Formula  Theory  Shortest interfacial contact distance [Å]  Interfacial dipole shift [eV]
SrMg₂As₂(0001) [P3̄m1]/boron(101̄1) [R3̄m] interface  r2SCAN+rVV10  2.17  -1.81